Simulation summary

Within r2SCAN+rVV10//rev-vdW-DF2, *CHCHCHCH + *O → *CHCHCHC + *OH on Mo(110) (remark: the same calculation in rev-vdW-DF2 missed its lab check) is found to have an activation energy relative to the separately adsorbed reactants of 1.32 eV.

the decomposition of surface-bound CH3C(CH3)CH3 to surface-bound CH3C(CH2)CH3 and hydrogen adatom on Ru(10-15) was studied in harmonic transition-state theory on r2SCAN+rVV10//rev-vdW-DF2 (remark: the same calculation in rev-vdW-DF2 missed its lab check on barriers), where its lg(k_fwd/s⁻¹) at 200 °C equals 12.8, its lg(k_fwd/s⁻¹) at 300 °C equals 12.9, its lg(k_fwd/s⁻¹) at 400 °C equals 12.9 and its log10 of the backward rate constant in site⁻¹ s⁻¹ at 300 °C and unit coverages equals 5.4.